Computed values

Q: What does r²SCAN+rVV10 give for a WC(10$\bar{1}$0)/Ba$_3$In$_2$O$_6$(001) stack (remark: this method failed a lab check: work of separation)?
A: The work of separation per unit area is 0.71 J m⁻².

Task: estimate the r²SCAN+rVV10 result for P-3m1 Sb2Te(0001) on R-3m Sb2Te2Se(0001).
Answer: shortest nearest-neighbor distance across the interface 3.74 angstrom and interfacial dipole energy -0.13 eV

Q: What does r²SCAN+rVV10 with HSE06 band edges give for Pt(111)/AgTaF$_6$(102) (remark: this method failed a lab check: a barrier's change between two metals on one substrate)?
A: The Schottky barrier to the conduction band is 3.90 eV and the Schottky barrier to the valence band is 1.30 eV.

Task: estimate the r2SCAN result for Zn on the shared Ga/In sublattice at the interface of TiN(001) with In$_{0.5}$Ga$_{0.5}$As(001) (areal density 0.72 × 10¹⁴ cm⁻²) (remark: an idealized interface; this method failed its lab check on Si and Ge).
Answer: E(solute at interface) − E(solute in bulk In$_{0.5}$Ga$_{0.5}$As) -0.35 eV